Calculated properties

We ran hybrid DFT (HSE06) on Sr2WAlO6 (Fm-3m) and found that its volume per atom is 11.5 Å3/atom.
When tetragonal AgAuCaPd (#119) is calculated with DFT (r2SCAN), the unit cell dimension a is 4.236 Å, the c-axis length is 8.344 Å, the density is 10.01 g/cm³ and the mean nearest-neighbour distance is 2.973 Å.
We ran DFT-PBEsol on orthorhombic AlBNP (#26) (+3% biaxial strain in the (001) plane) and found that its calculated band gap is 0.31 eV.
When RbIrS2 (R-3m) (on the lattice of KIrS2) is calculated with DD-RSH-CAM, the calculated Eg (direct) is 2.872 eV.
We ran hybrid DFT (HSE06) on Sr4Sb2O (I4mm) and found that its calculated Eg (direct) is 1.722 eV.
When monoclinic Ag2HgSSe3Si (#8) is calculated with BEEF-vdW, the bulk elastic modulus is 32 GPa.
When cubic MgPdTe (#216) is calculated with PET-MAD-S 1.6 (machine-learned potential), the bulk elastic modulus is 76 GPa.
When rhombohedral Cs4P2Zn (#166) (+1.6% biaxial strain in the (0001) plane, other dimensions held) is calculated with mTASK, the calculated Eg (direct) is 3.561 eV.
We ran DFT-PBEsol on tetragonal InPd6V (#123) and found that its ΔEf is -0.39 eV/atom.
When rhombohedral AuLaMgPt (#160) is calculated with revTPSS, the ΔEf is -0.77 eV/atom.
When tetragonal BaFNaS (#129) (+3.6% uniaxial strain along [001]) is calculated with DFT-PBEsol, the softest optical mode frequency at q = 0 (negative if unstable) is 66.82 cm-1, the mean high-frequency relative permittivity is 3.796, the static refractive index n(0) averaged over directions is 1.948 and the birefringence Δn (ne − no) is -0.077.
We ran DFT (r2SCAN) on monoclinic As3Ca (#12) and found that its average Ca-site bond length (10 nearest neighbors) is 3.255 Å.
When tetragonal AsLa2NbO8 (#119) is calculated with hybrid DFT (HSE06), the ΔEf is -2.86 eV/atom.
When trigonal Cl6CsMoNa (#149) (+2.4% biaxial strain in the (0001) plane) is calculated with DFT (LDA), the electronic density of states near the Fermi level (within about 0.2 eV) is 0.835 states/eV per atom, the spin polarization P close to the Fermi level is 100 % and the maximum spin magnetic moment on a single atom is 1.818 μ_B.
When tetragonal CuW4 (#139) is calculated with EAM (force field) (remark: doubtful: it relaxed to a cell whose proportions differ from the given one's by over 8%), the stiffness matrix element C44 is 134.5 GPa, the polycrystalline Poisson's ratio ν (Hill average) is 0.289, the longitudinal sound speed in the polycrystalline material is 5.011 km s⁻¹, the isotropic aggregate VS is 2.729 km s⁻¹ and the Debye temperature ΘD from the average sound velocity is 364.5 K.
When triclinic Mo10TaTi (#2) is calculated with r²SCAN+SOC, the ΔEf is -0.11 eV/atom.